Simulation summary

crystal	symmetry	functional	real permittivity ε′ at 633 nm	imaginary part of the dielectric constant at a wavelength of 633 nm
RbAl2Br8	C2/m, monoclinic	r2SCAN+rVV10	2.0	0.09
Ca2Rh2Si	C2/c, monoclinic	DFT (r2SCAN)	2.7	17
Y2MoCoSi2C	Cm, monoclinic	DFT (r2SCAN)	4.6	19
SrMgPdCu	R3m, rhombohedral	DFT (r2SCAN)	-7.3	5.1
CaB12	Fm-3m, cubic	DFT (r2SCAN)	8.4	11
Y2RuGa4Ge2	I4/mmm, tetragonal	DFT (r2SCAN)	5.4	18
Ti2NbAl	Cmcm	DFT (r2SCAN)	2.5	24
Y2Rh5Zn2In	P4/mbm, tetragonal	DFT (r2SCAN)	-5.5	17
Zr4CN3	R-3m, rhombohedral	DFT (r2SCAN)	-8.0	1.7
Y2AuZn4Al3	P-4m2	DFT (r2SCAN)	-0.66	16
TaNi2B4	Immm, orthorhombic	DFT (r2SCAN)	3.5	22
Zr2Au	C2/m, monoclinic	DFT (r2SCAN)	-1.8	23